Relaxed structures from a DFT study of these cases:
- dimethylbis(methylcyclopentadienyl)hafnium adsorbed on a full inhibitor layer of (dimethylamino)trimethylsilane (bound by SiMe3(NMe2) → SiC5H14N* + ½ H2; 2.0 per nm²) on bare W(110)
- the reaction [C5H14NSi]* + Hf(MeCp)2Me2 → Me* + [C5H14NSi]Hf(MeCp)2Me* (Hf(MeCp)2Me2 = dimethylbis(methylcyclopentadienyl)hafnium) at a full inhibitor layer of (dimethylamino)trimethylsilane (bound by SiMe3(NMe2) → SiC5H14N* + ½ H2; 2.0 per nm²) on bare W(110)
- the reaction Hf(MeCp)2Me2 → C14H19Hf* + H* (by C-H scission; Hf(MeCp)2Me2 = dimethylbis(methylcyclopentadienyl)hafnium) at a full inhibitor layer of (dimethylamino)trimethylsilane (bound by SiMe3(NMe2) → SiC5H14N* + ½ H2; 2.0 per nm²) on bare W(110)
- dimethylbis(methylcyclopentadienyl)hafnium adsorbed on a full inhibitor layer of (dimethylamino)trimethylsilane (bound by SiMe3(NMe2) → SiC5H14N* + ½ H2; 2.0 per nm²), less one molecule per cell, on bare W(110)
- the reaction Hf(MeCp)2Me2 → C14H19Hf* + H* (by C-H scission; Hf(MeCp)2Me2 = dimethylbis(methylcyclopentadienyl)hafnium) at a full inhibitor layer of (dimethylamino)trimethylsilane (bound by SiMe3(NMe2) → SiC5H14N* + ½ H2; 2.0 per nm²), less one molecule per cell, on bare W(110)

They can include metastable forms and reference structures, such as a clean host or a free molecule. Learned potentials proposed many of the starting structures, and made any amorphous part.

A slab (C24H48HfN2Si2W84), relaxed in r2SCAN+rVV10 with the first 42 atoms held:
161
Lattice="12.9382 0 0 -5.9863 11.47 0 0 0 27.5" pbc="T T F"
W 3.862 0.273 6
W 11.586 0.819 6
W 6.373 1.365 6
W 1.159 1.912 6
W 8.883 2.458 6
W 3.669 3.004 6
W -1.545 3.55 6
W 6.179 4.096 6
W 0.965 4.643 6
W 8.69 5.189 6
W 3.476 5.735 6
W -1.738 6.281 6
W 5.986 6.827 6
W 0.772 7.374 6
W 8.497 7.92 6
W 3.283 8.466 6
W -1.931 9.012 6
W 5.793 9.558 6
W 0.579 10.104 6
W -4.635 10.651 6
W 3.09 11.197 6
W 0 0 8.235
W 7.724 0.546 8.235
W 2.51 1.092 8.235
W 10.235 1.639 8.235
W 5.021 2.185 8.235
W -0.193 2.731 8.235
W 7.531 3.277 8.235
W 2.317 3.823 8.235
W 10.042 4.37 8.235
W 4.828 4.916 8.235
W -0.386 5.462 8.235
W 7.338 6.008 8.235
W 2.124 6.554 8.235
W -3.09 7.101 8.235
W 4.635 7.647 8.235
W -0.579 8.193 8.235
W 7.145 8.739 8.235
W 1.931 9.285 8.235
W -3.283 9.832 8.235
W 4.441 10.378 8.235
W -0.772 10.924 8.235
W 6.204 4.112 10.446
W 3.87 0.256 10.465
W 11.599 0.828 10.488
W 6.37 1.363 10.458
W 1.176 1.921 10.471
W 8.886 2.46 10.47
W 3.68 2.995 10.451
W -1.549 3.558 10.457
W 0.95 4.642 10.487
W 8.678 5.189 10.488
W 3.457 5.73 10.471
W -1.753 6.272 10.464
W 5.979 6.827 10.472
W 0.764 7.38 10.497
W 8.489 7.916 10.47
W 3.271 8.456 10.51
W -1.928 9.022 10.462
W 5.801 9.556 10.457
W 0.599 10.099 10.487
W -4.629 10.677 10.484
W 3.078 11.184 10.47
W 10.243 1.652 12.589
W 5.098 2.168 12.555
W 4.845 4.915 12.597
W -0.439 5.438 12.645
W -3.097 7.112 12.588
W 4.618 7.662 12.634
W -0.583 8.151 12.619
W 7.122 8.799 12.602
W -3.288 9.811 12.638
W 4.438 10.372 12.629
W -0.76 10.933 12.638
W 0.028 0.05 12.666
W 7.75 0.512 12.662
W 2.53 1.104 12.743
W -0.241 2.75 12.726
W 7.543 3.271 12.653
W 2.363 3.784 12.678
W 9.922 4.388 12.701
W 7.298 6.09 12.755
W 2.095 6.499 12.763
W 1.868 9.239 12.848
H 2.975 7.817 13.735
C 9.399 0.341 14.289
C -2.434 10.997 14.316
C 3.622 4.41 14.439
H 4.48 5.25 14.385
H 4.17 10.94 14.516
C -0.649 3.933 14.579
H -0.74 5.089 14.576
C 2.341 5.139 14.563
H 3.085 0.53 14.66
H 10.007 1.209 14.687
H 7.749 3.522 14.709
C 8.851 3.824 14.655
H -1.37 11.094 14.665
H -1.602 3.638 15.015
H -2.882 10.236 14.984
Hf 1.363 2.599 15.249
H 9.329 2.995 15.2
H 8.555 8.136 15.23
H 6.796 8.374 15.228
N 7.399 6.35 15.261
H -2.266 6.873 15.305
H 6.024 0.903 15.448
N 1.936 9.546 15.353
H 11.912 0.553 15.489
H 0.01 4.011 15.518
C 3.758 3.563 15.633
H 5.323 6.555 15.564
C 7.617 7.763 15.637
H 0.366 8.158 15.56
H 3.945 8.909 15.636
H -0.152 9.84 15.555
H 2.737 7.627 15.732
Si 2.307 11.284 15.709
H 4.593 2.902 15.837
H 5.931 4.902 15.77
Si 8.751 5.28 15.815
H -4.615 10.934 15.752
C 6.151 5.953 15.948
C 0.619 9.161 15.907
C 1.905 4.915 15.958
C 2.944 8.663 15.997
C -0.253 0.912 16.149
H 0.184 6.193 16.115
C 6.806 0.832 16.201
C -2.676 6.32 16.156
C 1.036 0.34 16.284
H 7.172 1.848 16.386
H -1.891 5.657 16.529
C 2.848 4.051 16.582
H 7.609 7.888 16.731
C 0.951 5.755 16.752
H 3.771 0.361 16.976
C -0.332 2.006 17.041
H 6.232 6.122 17.029
H -2.907 7.027 16.958
H 0.638 9.166 17.008
H 6.397 0.452 17.144
H 2.914 8.768 17.088
H -1.184 2.655 17.183
H 1.468 6.583 17.244
H 4.337 10.883 17.171
C 1.762 1.075 17.256
C 3.366 11.373 17.263
H 9.542 0.959 17.482
H 7.459 3.945 17.533
C 8.339 4.591 17.525
H 0.457 5.172 17.536
H 2.842 3.798 17.632
C 0.9 2.102 17.724
C 3.132 0.764 17.764
H 9.19 3.991 17.862
H 2.851 10.955 18.132
H 3.624 1.65 18.172
H 8.187 5.377 18.271
H 1.135 2.823 18.491
H 3.084 0.02 18.565
